Relaxed structures from a DFT study of Cl on O's site in a stack of amorphous HfO2 between TiN(001) electrodes

They can include metastable forms and reference structures, such as a clean host or a free molecule. Learned potentials proposed many of the starting structures, and made any amorphous part.

A periodic cell (ClHf53N65O105Ti65), relaxed in HSE06:
289
Lattice="10.79 0 0 0 10.79 0 -0.3902 -0.1193 27.2244" pbc="T T T"
Ti 4.081 3.232 0.017
N 10.285 4.449 0.018
N 5.308 7.786 0.002
N 9.391 8.655 0.033
N 0.318 0.307 0.075
Ti 2.37 0.729 0.076
N 4.475 1.149 0.09
Ti 6.537 1.681 0.087
N 8.608 1.98 0.101
Ti 10.681 2.261 0.136
Ti 8.117 4.083 0.096
Ti 1.651 4.89 0.088
Ti 5.652 5.709 0.062
N 7.774 6.146 0.086
Ti 9.869 6.59 0.075
N 1.135 6.933 0.054
Ti 3.219 7.337 0.079
Ti 7.341 8.104 0.102
Ti 0.683 9.071 0.135
Ti 4.9 9.888 0.105
Ti 9.069 10.752 0.148
Ti 2.832 9.426 2.04
N 2.384 0.726 2.143
N 10.685 2.39 2.135
Ti 1.969 2.796 2.102
N 4.041 3.226 2.089
Ti 6.131 3.589 2.071
N 8.19 4.051 2.139
Ti 10.269 4.5 2.096
N 1.559 4.865 2.112
Ti 3.595 5.329 2.053
N 5.705 5.708 2.099
N 3.217 7.358 2.129
N 7.36 8.199 2.132
Ti 9.449 8.561 2.066
Ti 6.888 10.326 2.059
Ti 0.318 0.323 2.193
Ti 4.47 1.106 2.15
N 6.537 1.565 2.162
Ti 8.626 2.01 2.174
Ti 7.799 6.105 2.175
N 9.851 6.538 2.158
Ti 1.127 6.916 2.164
Ti 5.304 7.816 2.164
N 0.739 9.024 2.171
N 4.86 9.853 2.164
N 9.03 10.698 2.161
N 4.453 1.136 4.239
N 8.603 1.958 4.244
Ti 10.688 2.339 4.186
N 1.975 2.792 4.224
Ti 4.05 3.246 4.189
N 6.115 3.621 4.213
Ti 8.162 4.031 4.217
N 10.27 4.458 4.216
Ti 1.604 4.846 4.163
N 3.618 5.282 4.208
Ti 5.651 5.716 4.21
N 7.78 6.12 4.23
N 1.139 6.949 4.218
Ti 3.231 7.365 4.221
N 5.295 7.777 4.2
N 9.44 8.606 4.246
Ti 0.725 9.08 4.215
N 2.802 9.441 4.234
N 6.943 10.264 4.236
N 0.315 0.309 4.272
Ti 2.371 0.712 4.268
Ti 6.543 1.504 4.285
Ti 9.86 6.563 4.296
Ti 7.349 8.225 4.261
Ti 4.86 9.807 4.25
Ti 9.046 10.671 4.305
N 2.362 0.742 6.341
N 6.539 1.543 6.329
Ti 8.567 1.994 6.329
Ti 1.968 2.779 6.329
N 4.029 3.197 6.28
Ti 6.08 3.578 6.316
N 8.19 4.027 6.323
Ti 10.303 4.49 6.307
N 1.548 4.859 6.335
N 5.702 5.688 6.278
Ti 7.823 6.077 6.307
N 9.855 6.509 6.34
Ti 1.082 6.935 6.264
N 3.213 7.351 6.289
Ti 5.322 7.783 6.251
N 7.387 8.18 6.337
N 0.714 9.026 6.331
N 4.876 9.849 6.338
Ti 0.277 0.308 6.352
Ti 4.467 1.171 6.362
N 10.669 2.372 6.371
Ti 3.613 5.214 6.372
Ti 9.478 8.547 6.393
Ti 2.769 9.466 6.432
Ti 6.956 10.276 6.4
N 9.015 10.673 6.378
Ti 3.242 7.34 8.225
Ti 4.016 3.295 8.317
Ti 5.696 5.738 8.304
Ti 2.278 0.737 8.381
Ti 6.563 1.485 8.356
N 1.94 2.814 8.425
N 6.101 3.598 8.352
Ti 8.187 3.937 8.36
N 10.265 4.44 8.4
N 7.789 6.084 8.45
Ti 9.926 6.491 8.365
N 1.145 6.958 8.357
N 5.295 7.769 8.376
Ti 7.318 8.214 8.357
Ti 0.76 8.965 8.382
Ti 4.881 9.739 8.363
Ti 9.054 10.688 8.416
N 0.304 0.307 8.534
N 4.421 1.159 8.505
N 8.567 1.93 8.492
Ti 10.65 2.446 8.502
Ti 1.501 4.85 8.466
N 3.614 5.319 8.465
N 2.818 9.395 8.536
N 9.484 8.589 8.555
N 6.935 10.21 8.589
O 5.716 5.716 10.328
O 8.167 4.011 10.404
O 7.6 8.103 10.448
O 2.406 0.562 10.546
O 10.366 2.252 10.486
O 1.632 5.221 10.473
O 0.737 9.199 10.511
O 6.521 1.297 10.562
Hf 4.417 1.373 10.631
Hf 3.729 5.365 10.626
Hf 7.656 5.938 10.587
O 9.792 6.448 10.553
O 4.793 10.035 10.593
Hf 2.833 9.245 10.659
O 8.982 10.616 10.679
O 3.955 3.321 10.901
O 3.431 7.373 11.073
Hf 9.689 8.462 11.105
Hf 0.285 0.526 11.167
Hf 8.311 2.205 11.233
Hf 6.787 9.883 11.173
Hf 0.458 5.56 12.078
O 5.669 8.428 12.525
O 4.254 5.383 12.62
O 8.307 8.997 12.59
O 4.141 1.35 12.689
O 7.575 6.074 12.675
O 10.434 7.361 12.731
O 1.256 1.245 12.762
O 9.595 1.539 12.8
O 7.282 3.077 12.761
O 1.706 3.974 12.778
O 2.632 9.221 12.832
O -0.136 9.85 12.812
O 7.005 0.26 12.902
O 9.907 4.343 13.018
Hf 3.596 3.443 13.211
Hf 3.966 7.318 13.237
O 1.881 6.575 13.346
Hf 7.147 7.786 13.732
Hf 2.748 0.413 13.825
Hf 8.963 10.63 13.771
Hf 0.411 2.821 13.903
Hf 7.8 4.491 13.909
Hf 0.921 8.302 14.014
O 2.443 2.325 14.528
Hf 6.1 0.655 14.702
O 5.525 7.05 14.688
O 5.109 2.384 14.806
O 4.402 10.245 14.844
O 3.561 4.736 14.884
O 7.267 9.402 14.991
O 8.06 1.174 15.168
O 2.967 7.719 15.165
O 1.701 9.987 15.2
O 8.197 6.547 15.325
O 8.963 3.95 15.444
O 0.596 4.588 15.435
O -0.028 1.559 15.514
O 6.306 4.602 15.485
O 9.753 9.702 15.454
O 0.331 7.092 15.668
Hf 2.108 5.795 15.804
Hf 4.605 3.655 16.261
Hf 9.801 5.602 16.401
Hf 3.641 9.221 16.412
Hf 6.391 6.439 16.483
Hf 9.075 2.333 16.624
O 6.3 0.176 16.744
Hf 0.391 10.647 16.663
Cl 3.173 1.162 16.877
Hf 8.026 9.794 16.87
O 4.837 7.781 17.154
O 2.84 4.341 17.262
O 9.353 0.521 17.495
O 5.177 5.263 17.742
O 7.503 2.56 17.778
O 10.306 3.593 17.761
O 7.837 5.39 17.794
O 2.111 6.661 17.776
O 7.296 7.997 17.78
O 1.999 9.392 17.76
O 5.095 2.708 18.016
O 10.169 9.183 18.015
O 0.92 0.986 18.316
O 10.145 6.522 18.293
O 4.483 9.992 18.403
Hf 5.997 0.966 18.665
Hf 0.825 7.891 18.727
Hf 6.541 3.993 18.788
Hf 3.322 5.371 18.912
O 7.569 10.483 18.887
Hf 5.475 8.238 19.088
Hf 2.69 0.103 19.16
Hf 0.528 2.774 19.273
Hf 8.438 6.59 19.485
Hf 9.529 10.426 19.585
O 3.902 7.176 19.941
O 9.705 1.626 19.952
O 6.441 6.668 19.994
O 6.837 2.236 20.138
O 2.037 4.239 20.093
O 4.454 1.079 20.195
O 4.706 4.356 20.229
O 8.676 8.537 20.214
O 0.713 9.891 20.201
O 7.694 4.639 20.384
O 1.952 1.596 20.495
O 1.296 7.001 20.482
O 5.995 9.431 20.645
O 10.328 3.794 20.702
O 3.097 9.695 20.807
Hf 8.501 2.857 21.042
O 9.53 6.301 21.225
Hf 3.492 2.863 21.481
Hf 0.549 5.304 21.586
Hf 5.794 5.448 21.704
Hf 2.849 7.663 21.833
Hf 1.513 -0.026 21.909
Hf 7.696 9.119 21.908
Hf 4.758 10.491 21.871
O 9.108 10.638 21.857
O 3.329 1.005 22.583
O 6.727 7.247 22.582
O 5.002 3.541 22.678
O 4.208 6.219 22.706
O 2.197 3.623 22.848
O 4.365 8.702 22.786
O 8.37 2.335 22.91
O 1.767 6.257 22.892
O 7.122 4.808 23.041
O 1.794 9.122 22.973
O 6.473 10.417 22.997
O 0.555 1.22 23.098
Hf 8.602 6.22 23.073
O 9.021 8.225 23.137
O 10.095 4.806 23.151
Hf 9.451 0.98 23.683
Hf 2.963 5.258 24.373
Hf 5.157 7.58 24.363
Hf 5.948 3.607 24.637
Hf 1.726 2.406 24.69
O 5.13 5.567 25.007
O 3.104 7.279 25.017
O 8.561 10.516 25.011
O 6.099 1.629 25.094
O 10.351 2.309 25.098
O 3.596 3.312 25.066
O 9.249 6.383 25.07
O 6.931 8.287 25.133
Hf 2.316 9.293 25.073
Hf 6.389 10.463 25.134
O 2.119 0.529 25.203
Hf 9.831 4.323 25.164
O 1.193 4.543 25.158
Hf 9.201 8.463 25.172
O 0.328 8.958 25.242
O 4.534 9.553 25.157
O 7.853 3.899 25.285
N 1.609 2.64 27.074
N 5.713 3.568 27.06
N 3.233 5.184 27.133
N 2.42 9.312 27.183
N 6.57 10.207 27.222

A periodic cell (Hf53N65O106Ti65), relaxed in HSE06:
289
Lattice="10.79 0 0 0 10.79 0 -0.3902 -0.1193 27.2244" pbc="T T T"
Ti 4.081 3.25 0.003
N 10.287 4.468 0.013
N 1.137 6.953 0.045
N 5.305 7.807 0.009
N 9.394 8.672 0.019
N 0.319 0.324 0.065
Ti 2.373 0.747 0.059
N 4.477 1.17 0.089
Ti 6.545 1.699 0.077
N 8.611 2.001 0.093
Ti 10.686 2.281 0.135
Ti 8.115 4.102 0.085
Ti 1.653 4.909 0.081
Ti 5.655 5.731 0.056
N 7.774 6.167 0.085
Ti 9.869 6.609 0.073
Ti 3.222 7.367 0.066
Ti 7.336 8.128 0.091
Ti 0.691 9.093 0.121
Ti 4.893 9.905 0.09
Ti 9.071 10.77 0.136
Ti 2.837 9.449 2.026
N 2.388 0.75 2.134
N 10.691 2.412 2.13
Ti 1.98 2.821 2.103
N 4.044 3.248 2.083
Ti 6.128 3.607 2.067
N 8.195 4.074 2.132
Ti 10.28 4.521 2.09
N 1.563 4.885 2.106
Ti 3.593 5.349 2.055
N 5.707 5.73 2.092
N 3.221 7.38 2.115
N 7.362 8.221 2.124
Ti 9.451 8.587 2.056
Ti 6.891 10.352 2.052
Ti 0.32 0.348 2.185
Ti 4.477 1.131 2.15
N 6.54 1.588 2.159
Ti 8.626 2.025 2.167
Ti 7.807 6.13 2.174
N 9.854 6.56 2.155
Ti 1.131 6.935 2.162
Ti 5.306 7.837 2.165
N 0.744 9.046 2.16
N 4.863 9.875 2.156
N 9.034 10.719 2.152
N 4.462 1.159 4.238
N 8.608 1.98 4.245
Ti 10.692 2.362 4.171
N 1.982 2.818 4.219
Ti 4.059 3.265 4.202
N 6.122 3.643 4.211
Ti 8.176 4.055 4.222
N 10.275 4.482 4.216
Ti 1.594 4.872 4.162
N 3.624 5.307 4.199
Ti 5.673 5.746 4.209
N 7.786 6.145 4.224
N 1.144 6.976 4.22
Ti 3.244 7.397 4.222
N 5.299 7.805 4.198
N 9.445 8.631 4.246
Ti 0.742 9.099 4.209
N 2.808 9.464 4.227
N 6.95 10.291 4.235
N 0.321 0.33 4.259
Ti 2.37 0.737 4.276
Ti 6.554 1.528 4.289
Ti 9.848 6.593 4.293
Ti 7.347 8.246 4.255
Ti 4.858 9.834 4.256
Ti 9.059 10.691 4.302
Ti 5.309 7.811 6.245
Ti 0.28 0.334 6.332
N 2.374 0.761 6.35
N 6.55 1.566 6.34
Ti 8.573 2.013 6.331
Ti 1.973 2.806 6.32
N 4.034 3.232 6.285
Ti 6.094 3.592 6.316
N 8.202 4.052 6.327
Ti 10.316 4.514 6.311
N 1.554 4.885 6.334
N 5.708 5.715 6.271
Ti 7.832 6.105 6.303
N 9.872 6.535 6.343
Ti 1.107 6.969 6.274
N 3.222 7.383 6.291
N 7.391 8.207 6.343
N 0.726 9.056 6.331
N 4.882 9.877 6.347
Ti 4.485 1.202 6.361
N 10.678 2.398 6.37
Ti 3.607 5.258 6.354
Ti 9.498 8.577 6.402
Ti 2.775 9.479 6.43
Ti 6.969 10.309 6.4
N 9.027 10.7 6.383
Ti 4.032 3.281 8.309
N 6.111 3.624 8.345
Ti 5.734 5.763 8.29
Ti 3.264 7.395 8.313
N 0.32 0.333 8.447
Ti 2.292 0.79 8.376
Ti 6.554 1.51 8.378
N 1.95 2.84 8.43
Ti 8.227 3.956 8.367
N 10.273 4.456 8.402
N 3.627 5.321 8.396
N 7.806 6.103 8.448
Ti 9.922 6.541 8.373
N 1.14 6.992 8.353
N 5.314 7.805 8.357
Ti 7.303 8.24 8.366
Ti 0.791 9.038 8.388
Ti 4.879 9.788 8.364
Ti 9.08 10.719 8.428
N 8.581 1.948 8.517
Ti -0.112 2.429 8.54
Ti 1.482 4.85 8.463
N 4.43 1.201 8.572
N 9.507 8.629 8.581
N 2.827 9.466 8.551
N 6.939 10.239 8.594
O 5.735 5.728 10.302
O 8.195 4.008 10.409
O 3.328 7.386 10.449
O 7.587 8.113 10.433
O 10.449 2.197 10.538
O 1.619 5.196 10.48
Hf 3.728 5.411 10.499
O 9.781 6.482 10.54
O 0.766 9.339 10.531
O 6.53 1.324 10.591
Hf 7.672 5.941 10.6
O 2.43 0.628 10.664
Hf 2.855 9.264 10.736
O 4.804 10.075 10.669
O 8.917 10.646 10.712
Hf 4.423 1.415 10.775
O 3.933 3.365 10.874
Hf 9.723 8.537 11.045
Hf 8.371 2.18 11.224
Hf 6.833 9.912 11.161
Hf 0.488 0.643 11.513
Hf 0.425 5.585 12.068
O 4.157 5.485 12.507
O 10.538 7.438 12.64
O 5.626 8.295 12.561
O 8.351 8.94 12.585
O 7.537 6.004 12.678
O 4.039 1.595 12.807
O 7.314 3.005 12.76
O 1.586 3.92 12.771
O 2.667 8.796 12.758
O -0.075 9.895 12.839
O 7.027 0.189 12.924
O 9.677 1.549 12.857
O 9.866 4.394 13.011
Hf 3.462 3.638 13.127
O 1.422 1.319 13.184
O 1.815 6.43 13.509
Hf 3.956 7.261 13.468
Hf 7.146 7.725 13.7
Hf 9.013 10.571 13.787
Hf 7.737 4.422 13.947
Hf 0.969 8.303 14.033
Hf 0.28 2.946 14.051
Hf 2.99 0.833 14.507
Hf 6.199 0.426 14.792
O 5.556 7.056 14.775
O 4.462 10.08 14.791
O 2.667 2.768 14.9
O 3.678 5.001 14.865
O 7.408 9.303 14.993
O 4.989 1.937 15.129
O 1.738 9.986 15.106
O 8.135 1.102 15.17
O 8.152 6.393 15.327
O 2.897 7.715 15.256
O 9.015 3.802 15.369
O 6.221 4.437 15.43
O 0.557 4.55 15.447
O 9.872 9.677 15.444
O 0.051 1.587 15.595
O 0.264 7.04 15.699
Hf 2.057 5.809 15.802
Hf 4.386 3.518 16.202
Hf 9.765 5.529 16.417
Hf 6.332 6.311 16.503
Hf 3.625 9.26 16.452
O 3.028 0.522 16.728
Hf 9.055 2.246 16.66
Hf 0.527 10.664 16.657
O 6.42 -0.027 16.762
Hf 8.176 9.63 16.904
O 4.805 7.704 17.211
O 2.728 4.284 17.252
O 9.444 0.467 17.518
O 7.409 2.438 17.728
O 5.092 5.133 17.713
O 10.223 3.6 17.759
O 7.754 5.259 17.788
O 2.054 6.618 17.798
O 7.311 7.866 17.784
O 1.959 9.335 17.834
O 4.952 2.547 17.948
O 10.088 9.1 18.018
O 1.078 1.134 18.202
O 10.085 6.451 18.298
O 4.551 9.995 18.344
Hf 6.048 0.877 18.611
Hf 0.766 7.878 18.744
Hf 6.437 3.877 18.76
Hf 2.83 0.261 18.918
Hf 3.284 5.352 18.876
O 7.6 10.387 18.871
Hf 5.454 8.185 19.082
Hf 0.541 2.811 19.239
Hf 8.381 6.515 19.465
Hf 9.487 10.376 19.628
O 9.76 1.591 19.922
O 3.863 7.14 19.943
O 6.386 6.62 20.001
O 4.479 1.073 20.136
O 6.843 2.15 20.098
O 2.004 4.257 20.086
O 4.678 4.294 20.204
O 8.613 8.46 20.236
O 0.579 9.8 20.213
O 7.62 4.56 20.343
O 1.973 1.607 20.424
O 1.234 6.996 20.501
O 5.978 9.42 20.614
O 10.308 3.785 20.693
O 3.065 9.741 20.686
Hf 8.505 2.808 20.991
O 9.459 6.245 21.226
Hf 3.472 2.847 21.462
Hf 0.514 5.303 21.58
Hf 5.761 5.405 21.689
Hf 1.508 -0.042 21.758
Hf 2.816 7.657 21.799
Hf 4.719 10.489 21.801
O 9.025 10.639 21.826
Hf 7.644 9.091 21.9
O 3.34 1.026 22.538
O 6.682 7.237 22.6
O 4.989 3.543 22.666
O 4.183 6.207 22.687
O 4.329 8.702 22.737
O 2.179 3.613 22.833
O 8.405 2.349 22.876
O 1.75 6.255 22.885
O 1.796 9.154 22.922
O 0.57 1.171 23.044
O 7.098 4.803 23.038
O 6.416 10.402 22.982
Hf 8.575 6.211 23.078
O 8.995 8.215 23.129
O 10.091 4.82 23.164
Hf 9.471 0.974 23.643
Hf 5.157 7.594 24.308
Hf 2.956 5.279 24.359
Hf 1.725 2.411 24.629
Hf 5.94 3.625 24.622
O 5.124 5.589 24.996
O 3.099 7.298 24.999
Hf 2.311 9.318 25.02
O 8.557 10.527 24.98
O 6.101 1.648 25.088
O 10.371 2.313 25.061
O 3.594 3.329 25.056
O 9.248 6.393 25.075
O 6.922 8.297 25.125
O 4.53 9.561 25.134
Hf 6.381 10.479 25.103
O 2.128 0.553 25.196
Hf 9.836 4.324 25.157
O 1.196 4.543 25.154
Hf 9.197 8.475 25.153
O 0.327 8.975 25.222
O 7.852 3.916 25.279
N 1.61 2.659 27.086
N 5.712 3.587 27.055
N 3.234 5.206 27.137
N 2.42 9.331 27.153
N 6.571 10.227 27.205
